Compound & Symmetry & System & Functional & Remark & Result \\
\hline
amorphous SiO2 with 4.1 OH per nm² & - & reaction MoOF4 → MoOF3* + F* (opening one of the surface's Si-O bonds), 1.45 nm² cell & ωB97M-V//r2SCAN+rVV10 & not checked against measurements; one patch of a glass that a learned potential made; the slab has a lower form & energy change of reaction from isolated reactants to adsorbed products -1.45 eV \\
amorphous MoO3 with 4.1 OH per nm² (a model of molybdenum's native oxide) & - & reaction O-H* + Hf(NO3)4 → O-Hf(NO3)3* + HNO3, 1.46 nm² cell & HSE06-D3(BJ)//r2SCAN+rVV10 & not checked against measurements; one patch of a glass that a learned potential made & energy change of reaction from isolated reactants to adsorbed products -0.33 eV \\
fully H-covered 4H-SiC(0001) with one adatom on each top Si site & - & reaction Si-H* + aniline → Si-NHPh* + H2, surface cell area 0.98 nm² & optB88-vdW//r2SCAN+rVV10 & r2SCAN+rVV10 missed its lab check on barriers; on the hexagonally stacked one of this polytype's two terraces & barrier height measured from the adsorbed state 2.15 eV; apparent activation energy relative to the separated reactants 1.57 eV \\
5-layer stack of WS2 in AbA BcB CbC AcA CbC stacking & - & stacking notation starts at the bottom, capitals mark anions & rev-vdW-DF2 & not checked against measurements & mean electrostatic potential at the atomic positions in layer 2 referenced to that in layer 1 (bottom layer counted first) -52.4 mV; mean electrostatic potential at the atomic positions in layer 3 referenced to that in layer 2 (bottom layer counted first) 0.1 mV; mean electrostatic potential at the atomic positions in layer 4 referenced to that in layer 3 (bottom layer counted first) 60.8 mV; mean electrostatic potential at the atomic positions in layer 5 referenced to that in layer 4 (bottom layer counted first) -68.5 mV \\
Ru(0001) with one hcp-bound O atom per four top-layer Ru atoms (2×2 periodicity) & - & Si atom (bonded to 2 H and 2 Cl) of intact adsorbed SiH2Cl2, coverage = 0.99/nm2 & r2SCAN on r2SCAN+rVV10 geometries & at best metastable, as a reacted form is lower & Q$_{Bader}$ of Si (ground state) 2.71 e; final-state partial charge on Si from Bader analysis, including the charge of the core hole 1.75 e; adsorbate Bader electron gain in the core-hole state (overstates charge transfer) 0.60 \\
theta-Al$_{2}$O$_{3}$ & - & oxygen–aluminum divacancy (V$_{O}$–V$_{Al}$), charge +2, spin 3/2, on the Al site with 4 O at a mean 1.77 Å and the O site with 3 Al at a mean 1.83 Å, about Cs symmetry, nucleus: O with 3 Al at 1.79 to 1.94 Å, 4.77 Å from the atom with the most spin, mean of 2 alike & r2SCAN on HSE06 geometries & the ground state is unsure & ¹⁷O C$_{Q}$ -5.35 MHz; net unpaired spin inside the atomic Voronoi polyhedron 0.417 electrons \\
gas-phase reaction SnCl3Br → SnCl2Br + Cl & - & - & PBE0-D3(BJ) & - & Sn-Cl internuclear distance to the outgoing ligand in the undissociated reactant 2.294 Å; cumulative Wiberg-Mayer bond order of the leaving ligand to the remaining fragment 0.84; relaxed force constant of the cleaved bond, before cleavage 246 N/m; total Bader charge of the departing ligand in the reactant complex -0.52 e; electronic dissociation energy to unrelaxed fragments 348 kJ/mol \\
Ca and Zr co-doped wurtzite GaN (16.7% and 16.7% of cation sites, respectively) & - & unstressed, one Ga$_{32}$Ca$_{8}$Zr$_{8}$N$_{48}$ SQS, uniform polarity inversion across the flat-layer hexagonal state & r2SCAN+rVV10 & not checked against measurements & ferroelectric switching barrier 235.6 meV per formula unit; energy offset of the reversed-polarization state from the starting state, without dopant migration -3.9 meV per formula unit; spontaneous polarization P$_{s}$ (half the switched charge along c) 113.0 μC cm⁻² \\
a-InGaZnO (In:Ga:Zn = 4:2:3) & - & In atom (bonded to 6 O at 2.09 to 2.51 Å), defect-free quenched configuration #1 & r2SCAN meta-GGA & such values missed their lab check, which had only other elements; a learned potential made the glass & quadrupole coupling constant C_Q of ¹¹⁵In -237 MHz; electric-field-gradient (EFG) asymmetry η 0.56 \\
cluster of 5 W atoms on Cu(111) & - & lowest-energy 3D or upright configuration & r2SCAN+rVV10 & - & minimum W-W interatomic distance in the cluster 2.45 Å; shortest distance to a surface Cu atom 2.46 Å; net Bader charge of the cluster 1.02 e; total Hirshfeld spin moment of the cluster 0.8 Bohr magnetons; E$_{adh}$ (vs. isolated cluster at its as-adsorbed geometry, positive if bound) 10.13 eV \\
Al$_{3}$Sc intermetallic & Pm$\bar{3}$m & off-center substitutional P at the Sc site & RPBE & not checked against measurements & ΔE$_{f}$ relative to the most stable P site (Al-rich limit set by E$_{f}$ = 0 for a native defect) 0.00 eV; ΔE$_{f}$ relative to the most stable P site (Sc-rich limit set by E$_{f}$ = 0 for a native defect) 2.92 eV; formation energy relative to the most stable P site, at the midpoint of the chemical potential range 1.44 eV \\
barium-doped ZrO$_{2}$ in the polar Pca2_1 phase, Ba on 3.12% of cation sites with compensating V_O on 1.56% of O sites & - & single-domain (001) epitaxial film at +1% in-plane biaxial strain, single Zr$_{31}$BaO$_{63}$ SQS, 1 ∥ long axis, 3 ∥ polarization defined relative to the fluorite phase & r2SCAN meta-GGA & not checked against measurements & piezoelectric charge constant d$_{33}$,f of a clamped film, perpendicular to the film plane -5.12 pm/V \\